harmonic transition-state theory on r2SCAN+rVV10//rev-vdW-DF2 predicts that the splitting of surface-bound NH3 into surface-bound NH2 and one hydrogen adatom on iridium (111) precovered with methylcyclopentadienyl at an areal density of 1.2 nm⁻² (lateral cell area: 1.61 nm²) (remark: the same calculation in rev-vdW-DF2 missed its lab check on clean surfaces' barriers; any barrier to entering the layer is left out) has a log10 of the probability of reaction per impinging gas molecule at 300 °C, provided the layer does not block it of -2.8. harmonic transition-state theory on rev-vdW-DF2 predicts that HCOOH* dissociation to CHOH* + O* on F/Mo(110) with 7.1 F atoms/nm² (lateral cell area: 1.12 nm²) (remark: this method missed its lab check on clean surfaces' barriers; the barrier may be too high, as the path starts above the reactants' lowest state; the layer rearranges into a higher form than its reference, and a lower one may exist; any barrier to entering the layer is left out) has a log10 of the probability of reaction per impinging gas molecule at 300 °C, provided the layer does not block it of 0.0. harmonic transition-state theory on optB88-vdW//rev-vdW-DF2 predicts that the decomposition of H2O* to OH* + H* over silicon-terminated tetragonal MoSi2(112) with preadsorbed oxygen (14.5 atoms/nm²) (lateral cell area: 1.24 nm²) (remark: the same calculation in rev-vdW-DF2 missed its lab check on clean surfaces' barriers; the layer has a lower arrangement that the search missed; the barrier may be too high, as the path starts above the reactants' lowest state; the surface itself rearranges; the layer rearranges into a higher form than its reference, and a lower one may exist; may include a further rebuilding of the surface; any barrier to entering the layer is left out) has a log10 of the probability of reaction per impinging gas molecule at 300 °C, provided the layer does not block it of -4.4. harmonic transition-state theory on rev-vdW-DF2 predicts that the reaction Ru(EtCp)(dmpd)* → Ru(dmpd)* + (EtCp)* on Ru(0001) precovered with 3.8 NH per nm² (1.59 nm² cell, dmpd: 2,4-dimethylpentadienyl) (remark: this method missed its lab check on clean surfaces' barriers; any barrier to entering the layer is left out; the saddle is mainly another motion than the bond's breaking; may be too fast, as any rise to the separated fragments isn't counted) has a log10 of the probability of reaction per impinging gas molecule at 300 °C, provided the layer does not block it of -6.2. harmonic transition-state theory on rev-vdW-DF2 gives the reaction Al(CH3)2Cl* → Al(CH3)2* + Cl* on Al-terminated θ-CuAl2(001) precovered with 10.9 N per nm² (1.46 nm² cell) (remark: this method missed its lab check on clean surfaces' barriers; the surface itself rearranges; may include a further rebuilding of the surface; any barrier to entering the layer is left out) a log10 of the probability of reaction per impinging gas molecule at 300 °C, provided the layer does not block it of 0.0. harmonic transition-state theory on RPBE//rev-vdW-DF2 gives RhCl(CO)2* dissociation to Rh(CO)2* + Cl* on B/Rh(111) with 23.8 B atoms/nm² (lateral cell area: 1.01 nm²) (remark: the layer has a lower arrangement that the search missed; the barrier may be too high, as the path starts above the reactants' lowest state; the saddle has no imaginary mode on a rigid slab; the surface itself rearranges; the layer rearranges into a lower form than its reference; may be too fast, as any rise to the separated fragments isn't counted) a log10 of the reactive uptake coefficient per gas-surface collision at T = 300 °C of 0.0. harmonic transition-state theory on r2SCAN+rVV10//rev-vdW-DF2 gives the reaction Si2H6* → SiH3SiH2* + H* on Si-terminated C54-TiSi2(111) precovered with 4.4 CH3CH(CH3)O per nm² (1.36 nm² cell) (remark: the same calculation in rev-vdW-DF2 missed its lab check on clean surfaces' barriers; the layer has a lower arrangement that the search missed; the surface itself rearranges; counts from the reactant's rearranged layer; the top may be too high, as its layer is in a higher form than the reactant's; the search may have missed a lower arrangement of the layer; the barrier may be far too high, as the top wasn't joined to the reactant; no saddle, as the path falls straight to the products; further bonds break past the saddle) a log10 of the probability of reaction per impinging gas molecule at 300 °C, provided the layer does not block it of -10.8.